Calculated properties

r2SCAN+rVV10 run on (0001)-oriented β-Si3N4 with surface concentrations of 6.0 × 10¹⁴ NH2/cm² and 6.0 × 10¹⁴ NH/cm², W atom (in F5W; bonded to 5 F, and to N of the surface) of the adsorbed product of the step N-H* + WF6 → N-WF5* + HF, coverage 0.67 per nm² (remark: the product may have lower forms) finished: shortest bond length W-F = 1.88 Å, longest bond length W-F = 1.92 Å, bond length W-N (to the surface) = 1.79 Å, height above the adsorbate-free surface's top heavy atom = 1.7 Å